LaYO₃ in P3̄m1 / PET-OMAD-S (machine-learned potential) (remark: doubtful: it relaxed to a cell whose proportions differ from the given one's by over 8%) / atomic volume 15.2 Å³/atom
CSi₃O₈ in C2/m / SevenNet-l3i5 (machine-learned potential) (remark: doubtful: it relaxed to a cell whose proportions differ from the given one's by over 8%) / atomic volume 7.6 Å³/atom
Pt2S2SeTe in C2/m, -1% uniaxial strain along [010] / rev-vdW-DF2 / atomic volume 21.3 Å³/atom
W3MoS2Te6 in Pm, at 2 GPa / PBE+D3(BJ) / atomic volume 22.1 Å³/atom